DFT results

1. Tl2Cu(CO3)2 [P21/c]: r2SCAN shear modulus of elasticity 15.6 GPa, Young's modulus E 39.2 GPa, ν 0.26, mass density 6.21 g/cm3, bulk modulus 26.6 GPa, universal elastic anisotropy index 0.50; vs lab value: density = 6.21 g/cm³ (single crystal)
2. YIr2Zn4 [P42/mnm]: r2SCAN shear modulus of elasticity 20.3 GPa, Young's modulus E 57.8 GPa, ν 0.42, mass density 10.6 g/cm3, bulk modulus 123 GPa, universal elastic anisotropy index 2.3
3. C9H12N4O [P2_1]: r2SCAN+rVV10 shear modulus of elasticity 6.2 GPa, Young's modulus E 16.0 GPa, ν 0.30, mass density 1.40 g/cm3, bulk modulus 12.6 GPa, universal elastic anisotropy index 0.91
4. TiP-type ZrAs [P63/mmc]: r2SCAN shear modulus of elasticity 71.1 GPa, Young's modulus E 180 GPa, ν 0.26, mass density 6.73 g/cm3, bulk modulus 126 GPa, universal elastic anisotropy index 0.81
5. NaSrFeF6 [P2_12_12_1]: r2SCAN+U shear modulus of elasticity 18.3 GPa, Young's modulus E 47.9 GPa, ν 0.31, mass density 3.60 g/cm3, bulk modulus 41.2 GPa, universal elastic anisotropy index 0.26
6. Hf4Se [I-42d]: r2SCAN shear modulus of elasticity 53.8 GPa, Young's modulus E 141 GPa, ν 0.31, mass density 12.4 g/cm3, bulk modulus 121 GPa, universal elastic anisotropy index 0.43
7. UNBr [P4/nmm]: r2SCAN+rVV10 shear modulus of elasticity 37.7 GPa, Young's modulus E 90.3 GPa, ν 0.20, mass density 9.21 g/cm3, bulk modulus 26.7 GPa, universal elastic anisotropy index 6.3
8. LaHfSbO6 [P-31c]: r2SCAN shear modulus of elasticity 57.4 GPa, Young's modulus E 151 GPa, ν 0.32, mass density 6.85 g/cm3, bulk modulus 132 GPa, universal elastic anisotropy index 0.73
9. Ru2AsP3 [Pm]: r2SCAN shear modulus of elasticity 142 GPa, Young's modulus E 341 GPa, ν 0.20, mass density 6.76 g/cm3, bulk modulus 186 GPa, universal elastic anisotropy index 0.45
10. PuBr3-type DyCl3: r2SCAN+rVV10 shear modulus of elasticity 18.7 GPa, Young's modulus E 47.0 GPa, ν 0.26, mass density 4.76 g/cm3, bulk modulus 25.2 GPa, universal elastic anisotropy index 2.3; vs lab value: DyCl3 (C2/m): density = 3.67 g/cm³ (273 K)
11. Ca2BiAs2 [P4/mbm]: r2SCAN+rVV10 shear modulus of elasticity 26.6 GPa, Young's modulus E 68.8 GPa, ν 0.29, mass density 5.75 g/cm3, bulk modulus 54.9 GPa, universal elastic anisotropy index 1.1
12. Ag5OF5 [C2/m]: r2SCAN shear modulus of elasticity 6.9 GPa, Young's modulus E 20.0 GPa, ν 0.45, mass density 6.54 g/cm3, bulk modulus 64.4 GPa, universal elastic anisotropy index 5.9
13. LaYRhAg [F-43m]: r2SCAN shear modulus of elasticity 16.4 GPa, Young's modulus E 46.0 GPa, ν 0.41, mass density 7.75 g/cm3, bulk modulus 81.5 GPa, universal elastic anisotropy index 1.3
14. Mg6CoO8 [Fm-3m]: r2SCAN+U shear modulus of elasticity 114 GPa, Young's modulus E 274 GPa, ν 0.20, mass density 3.81 g/cm3, bulk modulus 154 GPa, universal elastic anisotropy index 0.05
15. CuTi5S10 [P-1]: r2SCAN shear modulus of elasticity 34.1 GPa, Young's modulus E 85.2 GPa, ν 0.25, mass density 3.51 g/cm3, bulk modulus 52.0 GPa, universal elastic anisotropy index 2.4
16. Li2AgAl [F-43m]: r2SCAN shear modulus of elasticity 30.3 GPa, Young's modulus E 76.6 GPa, ν 0.26, mass density 4.00 g/cm3, bulk modulus 53.8 GPa, universal elastic anisotropy index 2.4
17. Ca2CuSn6 [Amm2]: r2SCAN shear modulus of elasticity 29.2 GPa, Young's modulus E 72.8 GPa, ν 0.25, mass density 5.97 g/cm3, bulk modulus 47.7 GPa, universal elastic anisotropy index 0.20
18. Co5O8 [C2]: r2SCAN+U shear modulus of elasticity 73.4 GPa, Young's modulus E 192 GPa, ν 0.31, mass density 5.46 g/cm3, bulk modulus 167 GPa, universal elastic anisotropy index 0.30
19. RhPd2Cu [P4/mmm]: r2SCAN shear modulus of elasticity 79.8 GPa, Young's modulus E 211 GPa, ν 0.32, mass density 11.3 g/cm3, bulk modulus 194 GPa, universal elastic anisotropy index 0.85
20. TaW2Mo5 [I4/mmm]: r2SCAN shear modulus of elasticity 130 GPa, Young's modulus E 336 GPa, ν 0.30, mass density 13.4 g/cm3, bulk modulus 277 GPa, universal elastic anisotropy index 0.18
21. SrAlSi5O2N7 [P1]: r2SCAN shear modulus of elasticity 74.9 GPa, Young's modulus E 193 GPa, ν 0.29, mass density 3.27 g/cm3, bulk modulus 144 GPa, universal elastic anisotropy index 1.5
22. Zr2MoSi2 [P4/mbm]: r2SCAN shear modulus of elasticity 110 GPa, Young's modulus E 272 GPa, ν 0.24, mass density 6.49 g/cm3, bulk modulus 171 GPa, universal elastic anisotropy index 0.27
23. Ta3Mo2Rh [Cmmm]: r2SCAN shear modulus of elasticity 107 GPa, Young's modulus E 281 GPa, ν 0.31, mass density 14.2 g/cm3, bulk modulus 247 GPa, universal elastic anisotropy index 0.30
24. CrNiAs [P-62m]: r2SCAN shear modulus of elasticity 67.7 GPa, Young's modulus E 175 GPa, ν 0.29, mass density 7.62 g/cm3, bulk modulus 138 GPa, universal elastic anisotropy index 0.05
25. SrAu2(SO4)4 [C2/c]: r2SCAN shear modulus of elasticity 12.4 GPa, Young's modulus E 31.6 GPa, ν 0.28, mass density 3.90 g/cm3, bulk modulus 17.2 GPa, universal elastic anisotropy index 4.2
26. Mg2MnWO6 [R3]: r2SCAN+U shear modulus of elasticity 68.6 GPa, Young's modulus E 178 GPa, ν 0.30, mass density 5.86 g/cm3, bulk modulus 147 GPa, universal elastic anisotropy index 0.49
27. SmFe2Ge2 [I4/mmm]: r2SCAN shear modulus of elasticity 57.4 GPa, Young's modulus E 147 GPa, ν 0.28, mass density 7.88 g/cm3, bulk modulus 111 GPa, universal elastic anisotropy index 0.26
28. La4SnBi2Se [P2/m]: r2SCAN+rVV10 shear modulus of elasticity 30.9 GPa, Young's modulus E 78.0 GPa, ν 0.26, mass density 7.12 g/cm3, bulk modulus 55.0 GPa, universal elastic anisotropy index 1.6
29. Sc2Pt3AuSi4 [P-4m2]: r2SCAN shear modulus of elasticity 32.4 GPa, Young's modulus E 91.2 GPa, ν 0.41, mass density 9.83 g/cm3, bulk modulus 161 GPa, universal elastic anisotropy index 0.69
30. Ti5Rh6In [P2/m]: r2SCAN shear modulus of elasticity 71.3 GPa, Young's modulus E 191 GPa, ν 0.34, mass density 8.95 g/cm3, bulk modulus 197 GPa, universal elastic anisotropy index 0.36
31. BaCaGaGeN [P21/m]: r2SCAN shear modulus of elasticity 32.6 GPa, Young's modulus E 78.8 GPa, ν 0.21, mass density 4.77 g/cm3, bulk modulus 42.9 GPa, universal elastic anisotropy index 0.57
32. La2O2Se [P-3m1]: r2SCAN shear modulus of elasticity 50.4 GPa, Young's modulus E 129 GPa, ν 0.28, mass density 6.20 g/cm3, bulk modulus 97.5 GPa, universal elastic anisotropy index 0.16